Simulation summary

compound; system; method; remark; result
α-cristobalite SiO2(101) with 4.9 single silanols per nm²; "Cl atom (bonded to Mo; accepting an H bond from O; one of 4 alike) of intact adsorbed MoCl5, coverage 0.61 per nm²"; r2SCAN+rVV10; -; "length of the Cl–Mo bond 2.31 Å; d(H···A) of the H-bond accepted from O 2.50 Å; height h above the top non-H atom of the adsorbate-free slab 1.5 Å"
clean Si(100)-p(2×2) with buckled dimers; Cl atom (bonded to Mo, and to Si of the surface) of intact adsorbed MoO2Cl2, 0.85 nm⁻² coverage; r2SCAN+rVV10; at best metastable, as a reacted form is lower; "length of the Cl–Mo bond 2.54 Å; distance from adsorbate Cl to the bonded surface Si atom 2.27 Å; height h above the top non-H atom of the adsorbate-free slab 1.4 Å"
fluorinated anatase TiO2(101), with 5.2 terminal F and 5.2 bridging F per nm²; "Cl atom (in Cl2MoO2; bonded to Mo; one of 2 alike) of reacted MoO2Cl2 (turned into Cl2FMoO2 (with F from the slab, on F and Ti)), coverage 0.86 per nm²"; r2SCAN+rVV10; other products may be lower; "length of the Cl–Mo bond 2.26 Å; height h above the top non-H atom of the adsorbate-free slab 1.2 Å"